Computed values

Pb2BiInS5 (space group Cmc21) by r2SCAN meta-GGA => formation energy -0.64 eV/atom
ordered Ba0.5Sr0.5Al2O4 (space group #162) by HSE06 hybrid DFT => formation energy -3.17 eV/atom
beryllium zinc sulfide (BeZn3S4) (space group #215) by MACE-MPA-0+D3(BJ) (machine-learned potential) => formation energy -0.93 eV/atom
Mg3Sc6Hf2Ti (space group Cmmm) by vdW-DF-C09 => formation energy -0.01 eV/atom